## bare Ru(0001), surface Ru atom (bonded to 9 Ru, and to 2 C of the adsorbate; level with the adsorbate-free surface's top heavy atom; one of 2 alike) beside the adsorbed product of the step aniline → NHPh* + H* (aniline dissociates at a bond to H), coverage 0.99 per nm²
r²SCAN on r²SCAN+rVV10 geometries results
remark: the product may have lower forms
ground-state q_Bader(Ru): 0.09 e
final-state partial charge on Ru from Bader analysis, including the charge of the core hole: -0.21 e